First-principles data

We ran optB88-vdW//rev-vdW-DF2 on the reaction cyclo[C(CH(CH3)2)CHCHC(CH3)(O)CHCH]* → cyclo[C(C(CH3)2)CHCHC(CH3)(O)CHCH]* + H* on Ru(10-11) (remark: not checked against measurements) and found that its reaction energy for separately adsorbed reactants and products is -0.34 eV. When the reaction Mo(N(CH3)2)2* + O* → Mo(CH3NCH2)(N(CH3)2)* + OH* on Mo(321) is calculated with rev-vdW-DF2 (remark: this method puts whole depositions too far uphill), the reaction energy for separately adsorbed reactants and products is -0.12 eV. When the reaction N-H* + MoF6 → N-MoF5* + HF on a-Si₃N₄ with an areal density of 4.3 per nm² for NH₂ and 4.3 per nm² for NH (lateral cell area: 1.16 nm²) is calculated with r2SCAN+rVV10 (remark: not checked against measurements; its edge-sharing tetrahedra may be unusually reactive; one patch of a glass that a learned potential made; the slab has a lower form), the ΔE_rxn (separated reactants → adsorbed products) is -0.69 eV, the energy of the separated products relative to the separated reactants is -0.37 eV and the energy of desorption of the volatile product is 0.33 eV. When the reaction LaCp3 → C15H14La* + H* (by C-H scission; LaCp3 = tris(cyclopentadienyl)lanthanum) on bare W(110) slab (lateral cell area: 1.13 nm²) is calculated with r2SCAN+rVV10 (remark: not checked against measurements), the adsorbed-product state energy with respect to the isolated reactants (with annealing of the surface) is -4.76 eV. We ran rev-vdW-DF2//r2SCAN+rVV10 on the reaction Hf(NEtMe)4 → Hf(NEtMe)3* + NEtMe* (Hf(NEtMe)4 = tetrakis(ethylmethylamido)hafnium) on bare Pt(111) slab (lateral cell area: 1.07 nm²) (remark: not checked against measurements; its electronic state is in doubt) and found that its ΔE_rxn (separated reactants → adsorbed products) is -3.28 eV. We ran r2SCAN+rVV10//rev-vdW-DF2 on SiF* → F* + Si* on Rh(211) (remark: not checked against measurements; the slab's lower magnetic state isn't used) and found that its reaction energy for separately adsorbed reactants and products is 1.03 eV. We ran rev-vdW-DF2//r2SCAN+rVV10 on the reaction [C6H5S]* + Hf(NMe2)4 → NMe2* + [C6H5S]Hf(NMe2)3 (Hf(NMe2)4 = tetrakis(dimethylamido)hafnium) at a full inhibitor layer of benzenethiol (bound by PhSH + OH* → C6H5S* + H2O; 4.2 per nm²), less one molecule per cell, on a-HfO₂ (6.7 OH/nm²) (lateral cell area: 1.19 nm²) (remark: not checked against measurements; one patch of a glass that a learned potential made) and found that its ΔE_rxn (separated reactants → adsorbed products) is -0.69 eV. When the elementary step CCF* + * → CF* + C* on Ir(111) is calculated with r2SCAN+rVV10//rev-vdW-DF2 (remark: not checked against measurements), the reaction energy for separately adsorbed reactants and products is -1.18 eV.